hexagonal CdS [P6_3mc], wurtzite, uniaxial tension along [10-10], all other stress components relaxed by r2SCAN meta-GGA (remark: on a k-mesh that may miss the band edges) → calculated band gap at 0% tensile strain 1.62 eV, calculated band gap at 1% tensile strain 1.60 eV, calculated band gap at 2.5% tensile strain 1.56 eV, calculated band gap at 5% tensile strain 1.48 eV, calculated band gap at 7.5% tensile strain 1.39 eV, calculated band gap at 10% tensile strain 1.29 eV
zinc-blende AlP [F-43m], Cu on Al's site by r²SCAN with HSE06 band edges + a polaron self-interaction correction (remark: such peaks were too low in GaN; this method missed its lab check on levels) → emission maximum assuming radiative electron capture by a center of charge -1 0.48 eV
cubic Mo3Si [Pm-3n], random distribution of interstitial oxygen, N_defects/N_sites = 6.2/100 by DFT (PBEsol) (remark: the interstitials may not be on their most stable site; not fully relaxed) → ρ_calc 8.95 g/cm^3, volume change relative to the perfect crystal with the same number of lattice sites (uncertainty at least 0.5 percentage points) 4.0 %
In-Ga-Zn oxide (amorphous, 2:3:1 metal atomic ratio), O atom (bonded to 1 In and 2 Ga; 2.49 Å from the defect) at an O vacancy holding one H (charge -1; as H on metal; the missing O was bonded to 2 In and 1 Ga; nearest metals In at 1.6 Å, Ga at 2.4 Å, In at 2.4 Å, Ga at 2.8 Å and Zn at 3.1 Å) by LAK on r²SCAN geometries (remark: such values missed their lab check; a learned potential made the glass; metals trap two of the electrons, and in HSE06 such forms are almost never as stable as charge +1) → ¹⁷O NMR quadrupolar coupling parameter C_Q 4.52 MHz
Si2N2O (amorphous, surface groups per nm²: 1.7 NH2, 3.4 OH, 3.4 NH), etch step (*O)Si(OH)3 + H2O(g) + H2O(g) → *OH + H2O(g) + Si(OH)4(g) (H2O breaking the last Si-O back bond, with a second H2O as the proton's relay; once the site has reacted with 2 H2O), at the Si atom initially coordinated to four O atoms at 1.62, 1.63, 1.63 and 1.68 Å, breaking the 1.68 Å bond, 1.18 nm² supercell by RPBE//r²SCAN+rVV10 (remark: r2SCAN+rVV10 missed its lab check on barriers; a higher saddle may lie on the way; its edge-sharing tetrahedra may be unusually reactive; one patch of a glass that a learned potential made; one site of one small amorphous model; the saddle covers only a later part of the step; the surface is metastable, as it has a lower form) → activation energy from the adsorbed state 1.55 eV, transition-state energy relative to the separated reactants 0.86 eV
cubic Y2O3 [Ia-3], Ge on Y's site next to a vacancy of Y, charge -1, spin 1/2, on the Y site with 6 O at a mean 2.28 Å and the Y site with 6 O at a mean 2.28 Å, about C1 symmetry, nucleus: Ge with 4 O at 1.76 to 1.81 Å, part of the defect, 2.85 Å from the atom with the most spin by HSE06 hybrid DFT (remark: this charge is never the stable one; the isotropic part lacks core polarization) → isotropic component of the germanium-73 hyperfine tensor 1.74 MHz, b(⁷³Ge) (hyperfine tensor with A∥ = a + 2b) 0.07 MHz
clean AlSb (110), reaction SiH4(g) → SiH3* + H* (dissociative adsorption; SiH3 goes to the Sb atom and H to the Al atom) at two bonded surface atoms (bare Al and bare Sb), surface cell area 1.61 nm² by r²SCAN+rVV10 → difference in zero-point energy between the transition state and the adsorbed state -0.03 eV, ZPE correction to the transition state energy, referenced to the separated reactants 0.01 eV, zero-point energy correction to the adsorption energy before reaction 0.04 eV, zero-point correction to ΔE_rxn, from the separated reactants to the product 0.01 eV
substitutional W at the Mo site in a freestanding 2H-MoS2 monolayer under a tensile biaxial strain of 4% by r²SCAN+rVV10 (remark: not checked against measurements) → neutral formation energy from bcc W and bcc Mo 0.21 eV
gaseous WF6(PMe3), name: hexafluoro(trimethylphosphine)tungsten by G0W0@ωB97X-D3(BJ)//ωB97X-D3(BJ) (remark: not checked against measurements) → IE of occupied level 1, numbered from the top with degenerate levels merged 10.6 eV, IE of occupied level 2, numbered from the top with degenerate levels merged 13.1 eV, IE of occupied level 3, numbered from the top with degenerate levels merged 13.2 eV, IE of occupied level 4, numbered from the top with degenerate levels merged 13.2 eV, IE of occupied level 5, numbered from the top with degenerate levels merged 13.5 eV, IE of occupied level 6, numbered from the top with degenerate levels merged 13.8 eV
bare C54-TiSi2(001), surface Ti atom (bonded to 8 Si, and to Cl of the adsorbate; level with the adsorbate-free surface's top heavy atom; one of 2 alike) beside reacted SiMe2Cl2 (split into C2H6ClSi (on Si and Ti) and Cl (on Ti)), coverage 0.64 per nm² by RPBE ΔSCF on r²SCAN+rVV10 geometries (remark: its lab check passed, but had no case like this; the thin slab distorts; the surface is metastable, as it has a lower form; its calibration, in a metal, may not carry over; other products may be lower) → BE(Ti 2p3/2) relative to the Fermi edge with single-line experimental calibration 453.97 eV
cubic ScAl [Pm-3m], vacancy-mediated Mn diffusion, replacing scandium, with a scandium-site vacancy as its partner by r2SCAN meta-GGA → QTAIM (Bader) net atomic charge of Mn at the saddle point -0.20 e, μ(Mn) at the transition state 3.72 μ_B, saddle-point relaxation volume -9.5 Å³, minimum Mn-Al distance at the transition state 2.73 Å, minimum Mn-Sc distance at the transition state 3.14 Å
diffusion of the pair of substitutional Si and a vacancy on Al sites along the Σ5 (210)[001] symmetric tilt grain boundary in L12 Al3Sc by RPBE (remark: not checked against measurements) → diffusion barrier along [001] 1.02 eV, diffusion barrier along [1-20] 1.02 eV, lowest-direction migration energy relative to bulk 0.03 eV, migration barrier in the easiest direction minus the bulk's, plus the segregation energy -1.14 eV